At the ωB97M-V//r2SCAN+rVV10 level, the reaction Hf(CF3COO)3* + F* + CF3COOH(g) → Hf(CF3COO)4* + HF(g) at a top Hf atom (originally bonded to 6 F; already out on the surface, 6.3 Å from its lattice site) on fluorine-terminated m-HfO2(-111) with a F surface density of 18.3 nm⁻² (restructured surface, 1.31 nm² supercell) (remark: not checked against measurements; crowded by its periodic images; includes a rearrangement of the surface; the surface has many rebuilt forms, and lower ones may exist; the surface is metastable, as it has a lower form) shows a reaction energy of the ligand's uptake of -0.68 eV. At the RPBE//r2SCAN+rVV10 level, the reaction AlBr* + F* + HBr(g) → AlBr2* + HF(g) at a top Al atom (originally bonded to 5 F) on α-AlF3(11-20) (1.39 nm² cell) (remark: not checked against measurements; a state may be metastable) shows a reaction energy of the ligand's uptake of 1.05 eV.